DFT results

4H-SiC (P63mc) with Cd on 2.78% of the C sites (1.3×10²¹ cm⁻³), periodic array of neutral dopants, site beside 4 Si (hexagonal), at the undoped r2SCAN lattice, site symmetry 3m, no spin-orbit coupling | LAK on r2SCAN geometries (remark: not checked against measurements; another form is close in energy, and other methods may prefer it) | computed band center of the minority-spin Cd p states within the gap relative to E_VBM 2.16 eV | computed E − E_V at the bottom of the minority-spin Cd p gap level 1.70 eV | computed E_top of the minority-spin Cd p gap level − E_VBM 2.78 eV | occupation of the minority-spin Cd p level in the band gap 67 % | Cd weight of the minority-spin Cd p gap level 29 %